DFT results

According to the Boltzmann equation for a metal (on r²SCAN's electron-phonon coupling, with PBEsol's spin-orbit correction), Zn4PtPd3 (I4/mmm) (spin-orbit: if heavy) has a phonon-limited electrical resistivity at 300 K (r2SCAN, including any spin-orbit correction) of 4.52 μΩ·cm, a ρph(300 K) along the best-conducting direction (r2SCAN, SOC-corrected where applicable) of 3.13 μΩ·cm, a ρ_max/ρ_min over directions (r2SCAN, SOC-corrected where applicable) of 1.86, a conduction-electron mean free path at 300 K calculated with r2SCAN plus any correction for spin-orbit interaction of 30.1 nm, a Drude momentum relaxation time of electrons at 300 K in r2SCAN, with any spin-orbit coupling correction included of 23.8 fs and a r2SCAN resistivity of a square wire of width 8 nm at 300 K, including any spin-orbit correction of 12.9 μΩ·cm.

According to phonons alone in r²SCAN, at 300 K, Na4Ag2O (I4/mmm) (spin-orbit: if heavy) has a phonon-limited electrical resistivity at 300 K (r2SCAN, including any spin-orbit correction) of 12.03 μΩ·cm and a conduction-electron mean free path at 300 K calculated with r2SCAN plus any correction for spin-orbit interaction of 26.8 nm.

At the the Boltzmann equation for a metal (on r²SCAN's electron-phonon coupling, with PBEsol's spin-orbit correction) level, Bi2AlRh3 (P6_3/mcm) (spin-orbit: if heavy) shows a phonon-limited electrical resistivity at 300 K (r2SCAN, including any spin-orbit correction) of 34.71 μΩ·cm, a ρph(300 K) along the best-conducting direction (r2SCAN, SOC-corrected where applicable) of 15.24 μΩ·cm, a ρ_max/ρ_min over directions (r2SCAN, SOC-corrected where applicable) of 6.31, a conduction-electron mean free path at 300 K calculated with r2SCAN plus any correction for spin-orbit interaction of 6.4 nm, a Drude momentum relaxation time of electrons at 300 K in r2SCAN, with any spin-orbit coupling correction included of 10.3 fs and a r2SCAN resistivity of a square wire of width 8 nm at 300 K, including any spin-orbit correction of 20.4 μΩ·cm.

At the the Boltzmann equation for a metal (on r²SCAN's electron-phonon coupling, with PBEsol's spin-orbit correction) level, PtTe (P6_3mc) (spin-orbit: if heavy) shows a phonon-limited electrical resistivity at 300 K (r2SCAN, including any spin-orbit correction) of 28.42 μΩ·cm, a ρph(300 K) along the most conductive axis of 19.94 μΩ·cm, a ratio of the largest to the smallest principal resistivity of 9.50, a conduction-electron mean free path at 300 K calculated with r2SCAN plus any correction for spin-orbit interaction of 5.8 nm, a Drude momentum relaxation time of electrons at 300 K in r2SCAN, with any spin-orbit coupling correction included of 10.0 fs and a r2SCAN resistivity of a square wire of width 8 nm at 300 K, including any spin-orbit correction of 29.2 μΩ·cm.